Calculated properties

Calculations on an O atom (bonded to 2 In and 2 Zn; 2.94 Å from the defect) at an O vacancy holding two H (charge +2; as one H on metal and a hydroxyl; the missing O was bonded to 3 In; nearest metals In at 1.9 Å, In at 2.3 Å, In at 2.7 Å, Zn at 3.3 Å and Zn at 3.4 Å) in amorphous InZnO_x (In/Zn = 1/1) with r2SCAN (remark: such values missed their lab check; a learned potential made the glass; includes a lasting rearrangement of the glass) yield an electric quadrupole coupling constant C_Q of the O-17 nucleus of 2.18 MHz and a quadrupolar asymmetry of 0.50.
With HSE06 on r2SCAN geometries, we obtain for an O atom (bonded to 2 In and 2 Zn at 1.95 to 2.39 Å) in amorphous indium gallium zinc oxide with an atomic ratio of In:Ga:Zn = 3:1:1 (defect-free, quenched sample 8) (remark: such values missed their lab check; a learned potential made the glass; the sign means little, as η is near 1) an electric quadrupole coupling constant C_Q of the O-17 nucleus of 3.62 MHz.
Calculations on an O atom (bonded to 1 In and 2 Ga at 1.85 to 2.16 Å) in amorphous InGaO_x (In/Ga = 1/2) (defect-free, quenched sample 5) with HSE06 on r2SCAN geometries (remark: such values missed their lab check; a learned potential made the glass) yield an electric quadrupole coupling constant C_Q of the O-17 nucleus of 5.75 MHz.
With LAK on r2SCAN geometries, we obtain for an O atom (bonded to 1 Ga and 3 Zn; 2.92 Å from the defect) at an O vacancy (charge 0; the missing O was bonded to 2 Ga and 1 Zn; nearest metals Ga at 1.5 Å, Ga at 1.6 Å, Zn at 2.4 Å, Ga at 3.3 Å and Zn at 3.5 Å) in amorphous indium gallium zinc oxide with an atomic ratio of In:Ga:Zn = 1:3:6 (remark: such values missed their lab check; a learned potential made the glass) an electric quadrupole coupling constant C_Q of the O-17 nucleus of 2.56 MHz.
Calculations on an O atom (bonded to 1 In, 1 Ga and 1 Zn; 2.50 Å from the defect) at an O vacancy with one H 2.7 Å away (charge -1; as H on metal; the missing O was bonded to 2 In and 1 Zn; the metals nearest to the vacant site are Zn at 1.7 Å, In at 1.7 Å, In at 2.3 Å, Zn at 3.2 Å and In at 3.3 Å) in amorphous InGaZnO4 of low density (5.53 g/cm³) with LAK on r2SCAN geometries (remark: such values missed their lab check; a learned potential made the glass; metals trap two of the electrons, and in HSE06 such forms are almost never as stable as charge +1) yield an electric quadrupole coupling constant C_Q of the O-17 nucleus of 5.22 MHz.
Calculations on an O atom (bonded to 3 In and 1 Ga; 3.84 Å from the defect) at interstitial H (charge -1; as a hydroxyl; nearest metals In at 2.7 Å, In at 2.8 Å, In at 2.8 Å, In at 3.0 Å and In at 3.0 Å) in amorphous indium gallium zinc oxide with an atomic ratio of In:Ga:Zn = 10:1:1 with r2SCAN (remark: such values missed their lab check; a learned potential made the glass; metals trap two of the electrons, and in HSE06 such forms are almost never as stable as charge +1; includes a lasting rearrangement of the glass) yield an electric quadrupole coupling constant C_Q of the O-17 nucleus of 3.00 MHz and a quadrupolar asymmetry of 0.17.
With r2SCAN, we obtain for an O atom (bonded to 4 In at 2.07 to 2.30 Å) in amorphous In-Ga-Zn oxide (In:Ga:Zn = 2:3:1) (defect-free, quenched sample 4) (remark: such values missed their lab check; a learned potential made the glass) an electric quadrupole coupling constant C_Q of the O-17 nucleus of -3.40 MHz and a quadrupolar asymmetry of 0.76.
With r2SCAN, we obtain for an O atom (bonded to 3 In; 3.67 Å from the defect) at an O vacancy holding one H (charge -1; as H on metal; the missing O was bonded to 3 In and 1 Ga; nearest metals Ga at 1.7 Å, In at 1.9 Å, In at 2.4 Å, In at 2.5 Å and In at 3.6 Å) in amorphous In-Ga oxide (In:Ga = 3:1) (remark: such values missed their lab check; a learned potential made the glass; it may ionize in a larger cell; metals trap two of the electrons, and in HSE06 such forms are almost never as stable as charge +1) an electric quadrupole coupling constant C_Q of the O-17 nucleus of 4.13 MHz and a quadrupolar asymmetry of 0.56.
With LAK on r2SCAN geometries, we obtain for an O atom (bonded to 1 In and 2 Ga; 2.94 Å from the defect) at an O vacancy (charge 0; the missing O was bonded to 2 Ga and 1 Zn; nearest metals Ga at 1.6 Å, Zn at 1.7 Å, Ga at 2.2 Å, Ga at 2.6 Å and In at 3.3 Å) in amorphous indium gallium zinc oxide with an atomic ratio of In:Ga:Zn = 1:4:1 (remark: such values missed their lab check; a learned potential made the glass) an electric quadrupole coupling constant C_Q of the O-17 nucleus of 5.64 MHz.
Calculations on an O atom (bonded to 2 In and 1 Ga; to 1 In and 2 Ga without the defect; 3.45 Å from the defect) at an O vacancy (charge +2; the missing O was bonded to 3 Ga; nearest metals Ga at 1.8 Å, Ga at 1.9 Å, Ga at 3.3 Å, Ga at 3.5 Å and Ga at 3.6 Å) in amorphous InGaO_x (In/Ga = 1/5) with r2SCAN (remark: such values missed their lab check; a learned potential made the glass; includes a lasting rearrangement of the glass) yield an electric quadrupole coupling constant C_Q of the O-17 nucleus of -3.49 MHz and a quadrupolar asymmetry of 0.83.
With LAK on r2SCAN geometries, we obtain for an O atom (bonded to 3 In and 1 Zn; 3.91 Å from the defect) at interstitial H (charge +1; as a hydroxyl; nearest metals In at 2.4 Å, In at 2.4 Å, Ga at 2.4 Å, Zn at 2.6 Å and Zn at 3.2 Å) in amorphous indium gallium zinc oxide with an atomic ratio of In:Ga:Zn = 3:1:2 (remark: such values missed their lab check; a learned potential made the glass) an electric quadrupole coupling constant C_Q of the O-17 nucleus of -2.01 MHz.
Calculations on an O atom (bonded to 2 In and 1 Zn; 3.20 Å from the defect) at an O vacancy (charge +2; the missing O was bonded to 4 Zn; nearest metals Zn at 1.8 Å, Zn at 1.9 Å, Zn at 2.0 Å, Zn at 2.1 Å and Zn at 3.0 Å) in amorphous InZnO_x (In/Zn = 1/3) with r2SCAN (remark: such values missed their lab check; a learned potential made the glass) yield an electric quadrupole coupling constant C_Q of the O-17 nucleus of 5.14 MHz and a quadrupolar asymmetry of 0.58.
Calculations on an O atom (bonded to 2 In, 1 Ga and 1 Zn; 3.11 Å from the defect) at interstitial H (charge -1; as H on metal; nearest metals Zn at 1.6 Å, In at 2.4 Å, Ga at 2.9 Å, In at 3.0 Å and In at 3.0 Å) in amorphous indium gallium zinc oxide with an atomic ratio of In:Ga:Zn = 4:1:1 with r2SCAN (remark: such values missed their lab check; a learned potential made the glass; usually not the lowest form at this charge) yield an electric quadrupole coupling constant C_Q of the O-17 nucleus of 2.57 MHz and a quadrupolar asymmetry of 0.62.
Calculations on an O atom (bonded to 1 Ga and 2 Zn at 1.83 to 1.95 Å) in amorphous GaZnO_x (Ga/Zn = 2/1) (defect-free, quenched sample 6) with HSE06 on r2SCAN geometries (remark: such values missed their lab check; a learned potential made the glass) yield an electric quadrupole coupling constant C_Q of the O-17 nucleus of 4.27 MHz.
With HSE06 on r2SCAN geometries, we obtain for an O atom (bonded to 2 Ga and 2 Zn; 3.29 Å from the defect) at interstitial H (charge -1; as a hydroxyl; nearest metals Zn at 2.2 Å, Zn at 2.5 Å, Ga at 2.7 Å, Ga at 2.8 Å and Ga at 3.0 Å) in amorphous GaZnO_x (Ga/Zn = 1/1) (remark: such values missed their lab check; a learned potential made the glass; metals trap two of the electrons; the sign means little, as η is near 1) an electric quadrupole coupling constant C_Q of the O-17 nucleus of -3.13 MHz.
With r2SCAN, we obtain for an O atom (bonded to 1 In and 2 Ga at 1.85 to 2.25 Å) in amorphous InGaO_x (In/Ga = 1/1) (defect-free, quenched sample 6) (remark: such values missed their lab check; a learned potential made the glass) an electric quadrupole coupling constant C_Q of the O-17 nucleus of 5.08 MHz and a quadrupolar asymmetry of 0.31.